Task: estimate the r2SCAN result for a Ga atom (bonded to 4 O; 3.46 Å from the defect) at an O vacancy (charge 0; the missing O was bonded to 2 Ga and 2 Zn; nearest metals Ga at 1.5 Å, Zn at 1.5 Å, Ga at 1.9 Å, Zn at 2.9 Å and Ga at 3.5 Å) in amorphous GaZnO_x (Ga/Zn = 1/2) (remark: not checked against measurements; a learned potential made the glass; with the core hole its sign may differ).
Answer: initial-state Ga 1s binding-energy shift (relative to its element's mean in the defect-free film) 0.12 eV and initial-state Ga 1s binding-energy shift (relative to the same atom without the defect) -0.06 eV

Q: What does r2SCAN give for a Ga atom (bonded to 4 O; 2.31 Å from the defect) at interstitial H (charge -1; as a hydroxyl; nearest metals Ga at 2.3 Å, In at 2.7 Å, In at 2.8 Å, In at 2.9 Å and In at 3.1 Å) in amorphous InGaO_x (In/Ga = 3/1) (remark: not checked against measurements; a learned potential made the glass; metals trap two of the electrons, and in HSE06 such forms are almost never as stable as charge +1; includes a lasting rearrangement of the glass; without the cell's charged background, about 0.2 eV higher per unit of positive charge; with the core hole its sign may differ)?
A: The initial-state Ga 1s binding-energy shift (relative to its element's mean in the defect-free film) is -0.13 eV and the initial-state Ga 1s binding-energy shift (relative to the same atom without the defect) is -0.33 eV.

Q: What does r2SCAN give for a Ga atom (bonded to 4 O; 2.43 Å from the defect) at an O vacancy with one H 3.8 Å away (charge -1; as H on metal; the missing O was bonded to 3 Ga; the metals nearest to the vacant site are Ga at 1.4 Å, In at 2.1 Å, Zn at 2.4 Å, Ga at 3.3 Å and Ga at 3.4 Å) in amorphous indium gallium zinc oxide with an atomic ratio of In:Ga:Zn = 1:3:2 (remark: not checked against measurements; a learned potential made the glass; metals trap two of the electrons, and in HSE06 such forms are almost never as stable as charge +1; without the cell's charged background, about 0.2 eV higher per unit of positive charge; with the core hole its sign may differ)?
A: The initial-state Ga 1s binding-energy shift (relative to its element's mean in the defect-free film) is -0.01 eV and the initial-state Ga 1s binding-energy shift (relative to the same atom without the defect) is -0.15 eV.

Q: What does r2SCAN give for a Ga atom (neighbours O at 1.84, 1.87, 1.95 and 2.31 Å; H at 1.67 Å; nearest metal Ga at 3.15 Å; 1.67 Å from the defect) at an O vacancy holding one H (charge +1; as H on metal; the missing O was bonded to 3 Ga; nearest metals Ga at 1.7 Å, Ga at 2.1 Å, Ga at 2.3 Å, Ga at 3.3 Å and Ga at 3.3 Å) in Ga2O3 in the amorphous state (remark: not checked against measurements; a learned potential made the glass; without the cell's charged background, about 0.2 eV higher per unit of positive charge; with the core hole its sign may differ)?
A: The initial-state Ga 1s binding-energy shift (relative to its element's mean in the defect-free film) is 0.41 eV and the initial-state Ga 1s binding-energy shift (relative to the same atom without the defect) is 0.15 eV.

Task: estimate the r2SCAN result for a Ga atom (bonded to 5 O; 2.83 Å from the defect) at interstitial H (charge -1; as a hydroxyl; nearest metals Ga at 2.4 Å, Zn at 2.5 Å, Zn at 2.5 Å, Ga at 2.8 Å and Ga at 3.0 Å) in amorphous GaZnO_x (Ga/Zn = 1/1) (remark: not checked against measurements; a learned potential made the glass; metals trap two of the electrons; without the cell's charged background, about 0.2 eV higher per unit of positive charge; with the core hole its sign may differ).
Answer: initial-state Ga 1s binding-energy shift (relative to its element's mean in the defect-free film) -0.26 eV and initial-state Ga 1s binding-energy shift (relative to the same atom without the defect) -0.06 eV

Task: estimate the r2SCAN result for a Ga atom (with a share of the trapped electrons; neighbours O at 1.88, 1.91 and 1.93 Å; nearest metal In at 2.96 Å; 1.59 Å from the defect) at an O vacancy (charge 0; the missing O was bonded to 3 In and 1 Ga; nearest metals Ga at 1.6 Å, In at 2.0 Å, In at 2.6 Å, In at 2.6 Å and In at 3.6 Å) in amorphous indium gallium zinc oxide with an atomic ratio of In:Ga:Zn = 3:2:1 (remark: not checked against measurements; a learned potential made the glass; with the core hole its sign may differ).
Answer: initial-state Ga 1s binding-energy shift (relative to its element's mean in the defect-free film) -0.09 eV and initial-state Ga 1s binding-energy shift (relative to the same atom without the defect) 0.18 eV

Task: estimate the r2SCAN result for a Ga atom (bonded to 5 O; 3.04 Å from the defect) at an O vacancy holding one H (charge -1; as H on metal; the missing O was bonded to 1 In and 2 Ga; nearest metals In at 1.5 Å, Ga at 2.1 Å, Ga at 2.1 Å, In at 3.2 Å and Ga at 3.4 Å) in amorphous InGaO_x (In/Ga = 2/1) (remark: not checked against measurements; a learned potential made the glass; the structure isn't a minimum in HSE06; it may ionize in a larger cell; metals trap two of the electrons, and in HSE06 such forms are almost never as stable as charge +1; without the cell's charged background, about 0.2 eV higher per unit of positive charge; with the core hole its sign may differ).
Answer: initial-state Ga 1s binding-energy shift (relative to its element's mean in the defect-free film) 0.05 eV and initial-state Ga 1s binding-energy shift (relative to the same atom without the defect) -0.11 eV

Q: What does r2SCAN give for a Ga atom (bonded to 4 O; 3.08 Å from the defect) at interstitial H (charge -1; as H on metal; nearest metals Ga at 1.5 Å, Ga at 2.6 Å, Ga at 2.8 Å, Ga at 3.1 Å and Zn at 3.1 Å) in amorphous GaZnO_x (Ga/Zn = 2/1) (remark: not checked against measurements; a learned potential made the glass; usually not the lowest form at this charge; includes a lasting rearrangement of the glass; without the cell's charged background, about 0.2 eV higher per unit of positive charge; with the core hole its sign may differ)?
A: The initial-state Ga 1s binding-energy shift (relative to its element's mean in the defect-free film) is -0.33 eV and the initial-state Ga 1s binding-energy shift (relative to the same atom without the defect) is 0.02 eV.

Task: estimate the r2SCAN result for a Ga atom (neighbours O at 1.84, 1.92, 1.96 and 2.21 Å; H at 1.58 Å; nearest metal Ga at 3.14 Å; 1.58 Å from the defect) at an O vacancy holding two H (charge 0; as two H on metals; the missing O was bonded to 2 In and 1 Ga; nearest metals Ga at 1.9 Å, Ga at 2.7 Å, In at 2.9 Å, Ga at 3.2 Å and In at 3.3 Å) in amorphous InGaO_x (In/Ga = 1/2) (remark: not checked against measurements; a learned potential made the glass; with the core hole its sign may differ).
Answer: initial-state Ga 1s binding-energy shift (relative to its element's mean in the defect-free film) -0.56 eV and initial-state Ga 1s binding-energy shift (relative to the same atom without the defect) -0.42 eV

Q: What does r2SCAN give for a Ga atom (bonded to 4 O; 3.34 Å from the defect) at interstitial H (charge -1; as a hydroxyl; nearest metals In at 2.6 Å, Ga at 2.6 Å, In at 2.7 Å, Ga at 2.8 Å and In at 2.8 Å) in amorphous indium gallium zinc oxide with an atomic ratio of In:Ga:Zn = 2:3:1 (remark: not checked against measurements; a learned potential made the glass; metals trap two of the electrons, and in HSE06 such forms are almost never as stable as charge +1; includes a lasting rearrangement of the glass; without the cell's charged background, about 0.2 eV higher per unit of positive charge; with the core hole its sign may differ)?
A: The initial-state Ga 1s binding-energy shift (relative to its element's mean in the defect-free film) is 0.28 eV and the initial-state Ga 1s binding-energy shift (relative to the same atom without the defect) is -0.11 eV.

Q: What does r2SCAN give for a Ga atom (bonded to 4 O; 3.42 Å from the defect) at an O vacancy (charge +2; the missing O was bonded to 2 In and 1 Zn; nearest metals In at 2.3 Å, Zn at 2.6 Å, Zn at 2.8 Å, In at 2.9 Å and Zn at 3.2 Å) in amorphous indium gallium zinc oxide with an atomic ratio of In:Ga:Zn = 2:1:2 (remark: not checked against measurements; a learned potential made the glass; without the cell's charged background, about 0.2 eV higher per unit of positive charge; with the core hole its sign may differ)?
A: The initial-state Ga 1s binding-energy shift (relative to its element's mean in the defect-free film) is 0.14 eV and the initial-state Ga 1s binding-energy shift (relative to the same atom without the defect) is 0.05 eV.

Task: estimate the r2SCAN result for a Ga atom (bonded to 4 O; 2.08 Å from the defect) at an O vacancy (charge +2; the missing O was bonded to 2 In and 1 Ga; nearest metals Ga at 2.1 Å, In at 2.3 Å, In at 3.2 Å, In at 3.2 Å and Zn at 4.0 Å) in reduced-density amorphous InGaZnO4 (ρ = 4.75 g cm⁻³) (remark: not checked against measurements; a learned potential made the glass; includes a lasting rearrangement of the glass; without the cell's charged background, about 0.2 eV higher per unit of positive charge; with the core hole its sign may differ).
Answer: initial-state Ga 1s binding-energy shift (relative to its element's mean in the defect-free film) 0.31 eV and initial-state Ga 1s binding-energy shift (relative to the same atom without the defect) 0.24 eV

Task: estimate the r2SCAN result for a Ga atom (bonded to 4 O; 3.67 Å from the defect) at interstitial H (charge -1; as a hydroxyl; nearest metals Ga at 2.4 Å, Ga at 2.7 Å, In at 2.7 Å, Ga at 2.8 Å and In at 3.2 Å) in amorphous InGaO_x (In/Ga = 1/5) (remark: not checked against measurements; a learned potential made the glass; it may ionize in a larger cell; metals trap two of the electrons, and in HSE06 such forms are almost never as stable as charge +1; without the cell's charged background, about 0.2 eV higher per unit of positive charge; with the core hole its sign may differ).
Answer: initial-state Ga 1s binding-energy shift (relative to its element's mean in the defect-free film) 0.00 eV and initial-state Ga 1s binding-energy shift (relative to the same atom without the defect) -0.25 eV

Q: What does r2SCAN give for a Ga atom (bonded to 5 O; 2.39 Å from the defect) at interstitial H (charge +1; as a hydroxyl; nearest metals Ga at 2.4 Å, In at 2.5 Å, Zn at 2.6 Å, Zn at 2.7 Å and In at 3.2 Å) in amorphous indium gallium zinc oxide with an atomic ratio of In:Ga:Zn = 2:1:3 (remark: not checked against measurements; a learned potential made the glass; includes a lasting rearrangement of the glass; without the cell's charged background, about 0.2 eV higher per unit of positive charge; with the core hole its sign may differ)?
A: The initial-state Ga 1s binding-energy shift (relative to its element's mean in the defect-free film) is 0.04 eV and the initial-state Ga 1s binding-energy shift (relative to the same atom without the defect) is 0.15 eV.

Task: estimate the r2SCAN result for a Ga atom (bonded to 5 O; to 4 O without the defect; 2.49 Å from the defect) at interstitial H (charge +1; as a hydroxyl; nearest metals Ga at 2.5 Å, In at 2.6 Å, Ga at 2.6 Å, Ga at 2.7 Å and In at 2.8 Å) in amorphous InGaO_x (In/Ga = 1/1) (remark: not checked against measurements; a learned potential made the glass; includes a lasting rearrangement of the glass; without the cell's charged background, about 0.2 eV higher per unit of positive charge; with the core hole its sign may differ).
Answer: initial-state Ga 1s binding-energy shift (relative to its element's mean in the defect-free film) -0.07 eV and initial-state Ga 1s binding-energy shift (relative to the same atom without the defect) -0.06 eV

Task: estimate the r2SCAN result for a Ga atom (bonded to 4 O; 2.40 Å from the defect) at an O vacancy holding two H (charge +2; as one H on metal and a hydroxyl; the missing O was bonded to 3 Ga; nearest metals Ga at 1.8 Å, Ga at 2.0 Å, Ga at 2.2 Å, Ga at 3.1 Å and Zn at 3.6 Å) in amorphous Ga-Zn oxide (Ga:Zn = 5:1) (remark: not checked against measurements; a learned potential made the glass; without the cell's charged background, about 0.2 eV higher per unit of positive charge; with the core hole its sign may differ).
Answer: initial-state Ga 1s binding-energy shift (relative to its element's mean in the defect-free film) 0.08 eV and initial-state Ga 1s binding-energy shift (relative to the same atom without the defect) 0.40 eV

Task: estimate the r2SCAN result for a Ga atom (bonded to 4 O; 3.48 Å from the defect) at an O vacancy holding one H (charge +1; as H on metal; the missing O was bonded to 3 Ga; nearest metals Ga at 1.7 Å, Ga at 1.9 Å, Ga at 2.4 Å, Ga at 3.6 Å and Ga at 3.8 Å) in amorphous indium gallium zinc oxide with an atomic ratio of In:Ga:Zn = 1:4:1 (remark: not checked against measurements; a learned potential made the glass; without the cell's charged background, about 0.2 eV higher per unit of positive charge; with the core hole its sign may differ).
Answer: initial-state Ga 1s binding-energy shift (relative to its element's mean in the defect-free film) -0.10 eV and initial-state Ga 1s binding-energy shift (relative to the same atom without the defect) 0.22 eV

Q: What does r2SCAN give for a Ga atom (bonded to 4 O; 3.96 Å from the defect) at an O vacancy with one H 3.0 Å away (charge -1; as H on metal; the missing O was bonded to 1 In and 2 Zn; the metals nearest to the vacant site are In at 1.5 Å, Zn at 1.7 Å, Zn at 2.6 Å, Ga at 3.1 Å and Zn at 3.1 Å) in amorphous indium gallium zinc oxide with an atomic ratio of In:Ga:Zn = 1:1:4 (remark: not checked against measurements; a learned potential made the glass; metals trap two of the electrons, and in HSE06 such forms are almost never as stable as charge +1; without the cell's charged background, about 0.2 eV higher per unit of positive charge; with the core hole its sign may differ)?
A: The initial-state Ga 1s binding-energy shift (relative to its element's mean in the defect-free film) is -0.01 eV and the initial-state Ga 1s binding-energy shift (relative to the same atom without the defect) is -0.14 eV.